With HSE, we obtain for PaNbO5 [Pbcm] a calculated band gap of 4.14 eV.

With r2SCAN+rVV10, we obtain for Hg2ZnIn6P5S4 [I-4m2] a volume of 25.2 Å³ per atom.

With r2SCAN+rVV10, we obtain for BaBe8As2P4 [Immm] a Debye mean of the sound speeds of 4.76 km/s, a highest sound speed in any direction of 7.46 km/s, a lowest sound speed in any direction of 3.86 km/s, an acoustic impedance of a polycrystal of 24.7 MRayl and a least lattice thermal conductivity at 300 K by Cahill's model of 1.17 W/(m K).

Calculations on carborundum [Pnnm] with G₀W₀@r2SCAN yield a calculated least direct gap by G0W0 with spin-orbit coupling of 4.12 eV and a calculated excess of the least direct gap over the band gap by G0W0 with spin-orbit coupling of 0.51 eV.

Calculations on MoRuP8 [P-31c] (spin-paired calculation) with r²SCAN yield a density of 4.91 g/cm³, a cohesive energy of 4.28 eV/atom and a states at Fermi level of 0.134 per eV per atom.

Calculations on La4Ru2Cl [R-3m] with r2SCAN+rVV10 yield a magnetic moment of 0.00 μB per atom.

With r2SCAN+U, we obtain for Ni3MnO4 [Cmmm] a calculated band gap of 2.13 eV.

With PBE0, of the electrons alone, at long wavelengths, we obtain for CsReO4 [R3] a birefringence of 0.008 and a refractive index of 1.511.

With GGA-PBEsol, we obtain for Sc5Se4 [R-3m] a volume of 20.6 Å³ per atom.

Calculations on Li2GeV2O8 [P-4] (temperature: 300) with HSE yield a lattice thermal conductivity in its best direction at 300 K by the Boltzmann equation in HSE06 of 2.25 W/(m K), a mean lattice thermal conductivity with one isotope of each element at 300 K by the Boltzmann equation in HSE06 of 2.17 W/(m K), a share of the heat-carrying phonons' scattering that is by four-phonon collisions at 300 K by the Boltzmann equation in HSE06 of 21.5 %, a free path beyond which half of the heat is carried at 300 K by the Boltzmann equation in HSE06 of 9.5 nm, a lattice thermal conductivity along a at 300 K by the Boltzmann equation in HSE06 of 2.25 W/(m K) and a lattice thermal conductivity along b at 300 K by the Boltzmann equation in HSE06 of 2.25 W/(m K).

Calculations on Ba3LaLu2ScO9 [I4mm] with r²SCAN yield a magnetic moment of 0.00 μB per atom.

Calculations on Cs2AgVSe4 [Fddd] with r2SCAN+rVV10 yield a volume of 33.1 Å³ per atom.

With r2SCAN+rVV10, we obtain for ordered Mg0.25Cd0.75Te2 [R-3] (temperature: 300) a lattice thermal conductivity along c at 300 K by the Boltzmann equation in r2SCAN of 0.83 W/(m K).

Calculations on BaCuPH [P4/nmm] with r2SCAN+rVV10 yield a bulk modulus of 59 GPa.

With Eliashberg theory (on r2SCAN's linear response, with PBEsol's spin-orbit correction), we obtain for TiW7 [P4/mmm] a Sommerfeld coefficient γ in r2SCAN, with any correction for spin-orbit coupling of 7.45 mJ/(mol K²), a superconducting temperature by anisotropic Eliashberg theory in r2SCAN, with any correction for spin-orbit coupling of 0.0 K, an electron-phonon coupling λ of 0.17, a superconducting temperature by isotropic Eliashberg theory in r2SCAN, with any correction for spin-orbit coupling of 0.0 K, a product of λ and the phonons' mean square energy in r2SCAN, with any correction for spin-orbit coupling of 86 meV² and a logarithmic mean energy of the phonons that couple of 19.9 meV.

Calculations on Ba2Pr3As4Br [R-3m] with r2SCAN+rVV10 yield a volume of 31.4 Å³ per atom.

With r²SCAN, we obtain for Hf4NiPt3 [Pmm2] a shear modulus of 57 GPa and a Young's modulus of 155 GPa.

With r²SCAN, we obtain for Ti4Be5Si3 [Pmn21] a density of 3.70 g/cm³, an energy above competing phases of 28 meV/atom, a cohesive energy of 4.82 eV/atom and a states at Fermi level of 0.41 per eV per atom.

Calculations on a (3-1-24)-oriented CaNd6Sc7Te14 surface [R-3] with r²SCAN yield a surface energy of 0.42 J/m².

With r²SCAN, we obtain for ZrPtSn [F-43m] a density of 10.37 g/cm³, an energy above competing phases of -267 meV/atom and a cohesive energy of 6.03 eV/atom.

Calculations on copper ditelluride [Pa-3] with rev-vdW-DF2 yield a volume of 24.1 Å³ per atom.

With r2SCAN+rVV10, we obtain for Rb4O [I4/mmm] a magnetic moment of 0.00 μB per atom.

Calculations on CoNi2Pd [P4/mmm] with r²SCAN yield a density of 9.86 g/cm³, an energy above competing phases of 63 meV/atom, a cohesive energy of 4.47 eV/atom and a states at Fermi level of 1.00 per eV per atom.

Calculations on Ca2Zr7O16 [P-1] with r²SCAN yield a formation energy of -3.67 eV per atom.

With r²SCAN, we obtain for the (100) surface of CsRbZnPb [Pnma] an ionization energy of 1.61 eV.

Calculations on the (102) surface of Mg2Au [P4/nmm] with r²SCAN yield a surface energy of 0.77 J/m².

With r2SCAN+U, we obtain for Cu2MgO4 [I41/a] a shear modulus of 71 GPa and a Young's modulus of 182 GPa.

Calculations on In9S10 [P-3m1] with r²SCAN yield a volume of 25.8 Å³ per atom.

Calculations on NaInSb2 [P-421m] with HSE yield a calculated band gap of 0.70 eV.

With r²SCAN, we obtain for gallium orthovanadate [P-1] an electronic permittivity of 6.18, a lowest optical vibration at Γ of 123 cm⁻¹ and a highest vibration at Γ, with the longitudinal shift of 886 cm⁻¹.

With Boltzmann equation in PET-MAD, on a structure that the potential relaxed and DFT didn't, we obtain for ZnBe2N2 [P-3m1] (temperature: 300) a mean lattice thermal conductivity at 300 K by the Boltzmann equation in a learned potential of 10.81 W/(m K), a lattice thermal conductivity in its best direction at 300 K by the Boltzmann equation in a learned potential of 13.89 W/(m K), a lattice thermal conductivity in its worst direction at 300 K by the Boltzmann equation in a learned potential of 4.66 W/(m K), a ratio of the best direction's lattice thermal conductivity to the worst's at 300 K by the Boltzmann equation in a learned potential of 2.98, a mean lattice thermal conductivity with one isotope of each element at 300 K by the Boltzmann equation in a learned potential of 10.98 W/(m K) and a mean width of the phonons, as a share of their frequency, at 300 K by the Boltzmann equation in a learned potential of 2.17 %.

With HSE06 with spin-orbit coupling where it matters, averaged at 300 K, over all directions, we obtain for ordered W0.5Mo0.5Se2 [P-6m2] (carriers: holes) a mean hole mass in HSE06 of 0.76 mₑ.